First-principles data

According to DFT-r2SCAN, orthorhombic perovskite HoGaO<sub>3</sub> has a mean Bader charge (Ho) of 2.20 e, a mean Bader charge (Ga) of 1.99 e and a mean Bader charge (O) of -1.40 e.